{"compound": "NbHfTe", "space_group": "P4/nmm, #129", "method": "GGA-PBE", "volume [Å³ per atom]": 24.3}
{"compound": "Ta2CCl2", "space_group": "R-3m", "method": "r2SCAN+rVV10", "volume [Å³ per atom]": 16.9}
{"compound": "MgCs₂I₂Br₂", "space_group": "Pnma, #62", "method": "r2SCAN+rVV10", "volume [Å³ per atom]": 42.3}
{"compound": "Sn₂InRbSe₆", "space_group": "P1, #1", "method": "r²SCAN", "volume [Å³ per atom]": 32.6}
{"compound": "MnCaBr₄", "space_group": "Fdd2, #43", "method": "r2SCAN+U", "volume [Å³ per atom]": 29.9}
{"compound": "Al2AsP", "space_group": "I-42d", "method": "HSE", "volume [Å³ per atom]": 21.7}
{"compound": "elpasolite LuNaCs₂F₆", "method": "r2SCAN+rVV10", "volume [Å³ per atom]": 17.6}
{"compound": "ScLiK₂As₂", "space_group": "Ibam, #72", "method": "HSEsol", "volume [Å³ per atom]": 26.6}